PBEsol ΔSCF on HSE06 geometries run on atomistic model 3 of SiO2 on the (001) surface of silicon, O atom (bonded to 2 Si at 1.59 to 1.70 Å with an angle of 151°; 3.8 Å from the defect's centre; 0.2 Å into the Si from the interface) at a Si vacancy (charge +1; spin moment 1 μB; 3.4 Å into the Si from the interface) in a stack (remark: atoms' shifts narrowly missed their lab check; one small model of the interface; atoms move off their sites; the defect has rebonded away from its first site; includes this model's interface dipole) finished: initial-state contribution to the O 1s core-level shift relative to the mean line position inside defect-free amorphous SiO2 = 1.41 eV, total minus initial-state O 1s BE shift, both measured from the mean line inside the amorphous SiO2 with the defect absent = -1.71 eV
r²SCAN ΔSCF on r²SCAN+rVV10 geometries run on hydroxylated bixbyite Y2O3(111) surface with 3.1 bridging OH groups per nm², O atom (in C5HF6O2; bonded to C, and to Y of the surface; one of 2 alike) of reacted hexafluoroacetylacetone (enol) (split into C5HF6O2 (on Y) and H (on O)), surface coverage 0.52 nm⁻² (remark: not checked against measurements; other products may be lower) finished: initial-state part of the O 1s shift (relative to O bonded to C in gaseous Hhfac) = -1.39 eV
r²SCAN ΔSCF on r²SCAN+rVV10 geometries run on clean InP(110) slab, O atom (bonded to Mo, and to In of the surface; one of 2 alike) of intact adsorbed MoO2Cl2, surface coverage 0.68 nm⁻² (remark: not checked against measurements) finished: initial-state term of ΔEB(O 1s) relative to O attached to Mo in MoO2Cl2 gas = -0.21 eV
r²SCAN ΔSCF on r²SCAN+rVV10 geometries run on bare Cu2O(111), O atom (in C13H17HfO; bonded to C and Hf) of reacted Hf(MeCp)2Me(OMe) (split into C13H17HfO (on O) and CH3 (on Cu)), coverage 0.81 per nm² (remark: its lab check passed, but had no case like this; another termination may be more stable; the surface is metastable, as it has a lower form; includes a rearrangement of the slab; other products may be lower) finished: O 1s BE shift from the substrate line (initial-state part only) = -0.59 eV